Simulation summary

Al₈N₄AsP₃ in Cm
functional: AM05
remark: doubtful: it includes the strain energy of another functional's geometry
ΔE_mix vs. Pmn21 Al₂NP and Pmn21 Al₂NAs: 2.384 meV per atom